Calculated properties

r2SCAN + T-matrix and Boltzmann transport run on monoclinic gallium(III) oxide, sodium on the gallium site, Ga(oct) site, charge state 0, [defect] = 1 × 10²⁰ cm⁻³ (remark: this method missed its lab check; the longest shear waves are probably too slow; rough, as an atom is too loosely held to be harmonic) finished: mean inverse phonon lifetime at 1 THz from defect-induced force-constant changes alone = 110 ns⁻¹
r2SCAN+rVV10 with HSE06 band edges run on Ge4SeS3 [P-1, triclinic], rhodium on the germanium site, ordered alloy, 2i site, 2 S + 1 Se nearest neighbours at a mean 2.48 Å, under the growth conditions most favourable to the defect, Δμ_Rh = -1.61 eV, Δμ_Ge = 0 eV (remark: a lower state may be missing; not checked against measurements) finished: formation energy at the VBM for charge state +1 = 1.62 eV, formation energy at the VBM for charge state 0 = 2.02 eV, formation energy at the VBM for charge state -1 = 2.78 eV, formation energy at the VBM for charge state -3 = 5.05 eV, defect formation energy with E_F halfway between the VBM and CBM = 1.97 eV
transition-state theory on r2SCAN+rVV10 run on α-cristobalite SiO2(101) with 4.9 single silanols per nm², reaction O-Ta(NtBu)(NEtMe)2* + H2O → O-Ta(NtBu)(NEtMe)(OH)* + HNEtMe (co-reactant's ligand exchange; following O-H* + Ta(NtBu)(NEtMe)3 → O-Ta(NtBu)(NEtMe)2* + HNEtMe; the grafted Ta is bonded to one O of the surface), 1.63 nm² cell (remark: this method missed its lab check on barriers; a higher saddle may lie on the way; a lower path may exist; the products lie above the transition state; the reference surface relaxed to a lower form) finished: log10(k/s⁻¹) from the adsorbed state at 300 °C = 8.2, log10(k/s⁻¹) from the adsorbed state at 400 °C = 8.6
HSE06 ΔSCF on r2SCAN+rVV10 geometries run on hydroxylated monoclinic HfO2(001), with 7.6 bridging OH per nm², Cl atom (in CH3AlCl; bonded to Al, and to Hf of the surface; accepting an H bond from O) of the adsorbed product of the step O-H* + AlMe2Cl → O-AlMeCl* + CH4, coverage 0.95 per nm² (remark: not checked against measurements; the product may have lower forms) finished: core-level Cl 2p3/2 binding-energy shift relative to Cl bonded to Al in gaseous AlMe2Cl = -1.69 eV